Simulation summary

the gas-phase reaction Sn(OtBu)4 → Sn(OH)(OtBu)3 + Me2C=CH2 by PBE0-D3(BJ) -> transition-state imaginary wavenumber (magnitude) 1450 cm⁻¹, TS C-H bond distance (cleaving bond) 1.274 Å, TS O-C bond distance (cleaving bond) 2.140 Å, interatomic distance between oxygen and hydrogen in the transition state, for the bond that forms 1.366 Å
gas-phase reaction Y(OiPr)3 + H2O → Y(OH)(OiPr)2 + iPrOH by PBE0-D3(BJ) -> transition-state imaginary wavenumber (magnitude) 833 cm⁻¹, TS O-H bond distance (cleaving bond) 1.197 Å, TS Y-O bond distance (cleaving bond) 2.229 Å, interatomic distance between oxygen and hydrogen in the transition state, for the bond that forms 1.233 Å, interatomic distance between yttrium and oxygen in the transition state, for the bond that forms 2.276 Å
gas-phase reaction GeH4 + NH3 → GeH3(NH2) + H2 by PBE0-D3(BJ) -> transition-state imaginary wavenumber (magnitude) 1237 cm⁻¹, TS N-H bond distance (cleaving bond) 1.160 Å, TS Ge-H bond distance (cleaving bond) 2.088 Å, length of the incipient H-H bond at the saddle point 1.217 Å, interatomic distance between germanium and nitrogen in the transition state, for the bond that forms 1.995 Å
gas-phase reaction Ta(OMe)5 + H2S → Ta(OMe)4(SH) + MeOH by PBE0-D3(BJ) -> transition-state imaginary wavenumber (magnitude) 581 cm⁻¹, TS S-H bond distance (cleaving bond) 1.505 Å, TS Ta-O bond distance (cleaving bond) 2.086 Å, interatomic distance between oxygen and hydrogen in the transition state, for the bond that forms 1.390 Å, interatomic distance between tantalum and sulfur in the transition state, for the bond that forms 2.849 Å
gas-phase reaction Ge(OEt)4 + H2S → Ge(OEt)3(SH) + EtOH by PBE0-D3(BJ) -> transition-state imaginary wavenumber (magnitude) 813 cm⁻¹, TS S-H bond distance (cleaving bond) 1.627 Å, TS Ge-O bond distance (cleaving bond) 1.883 Å, interatomic distance between oxygen and hydrogen in the transition state, for the bond that forms 1.202 Å, interatomic distance between germanium and sulfur in the transition state, for the bond that forms 2.731 Å
gas-phase reaction Rh(EtCp)(C2H4)2 + NH3 → Rh(NH2)(C2H4)2 + EtCpH by PBE0-D3(BJ) -> transition-state imaginary wavenumber (magnitude) 409 cm⁻¹, TS N-H bond distance (cleaving bond) 1.688 Å, TS Rh-C bond distance (cleaving bond) 3.391 Å, interatomic distance between carbon and hydrogen in the transition state, for the bond that forms 1.182 Å, interatomic distance between rhodium and nitrogen in the transition state, for the bond that forms 2.027 Å
gas-phase reaction BMe2(NHiPr) → BMe2(NH2) + propene by PBE0-D3(BJ) -> transition-state imaginary wavenumber (magnitude) 2206 cm⁻¹, TS C-H bond distance (cleaving bond) 1.438 Å, TS N-C bond distance (cleaving bond) 1.965 Å, interatomic distance between nitrogen and hydrogen in the transition state, for the bond that forms 1.312 Å
gas-phase reaction SiHCl3 → SiCl2 + HCl by PBE0-D3(BJ) -> transition-state imaginary wavenumber (magnitude) 953 cm⁻¹, TS Si-H bond distance (cleaving bond) 1.642 Å, TS Si-Cl bond distance (cleaving bond) 2.517 Å, interatomic distance between chlorine and hydrogen in the transition state, for the bond that forms 1.577 Å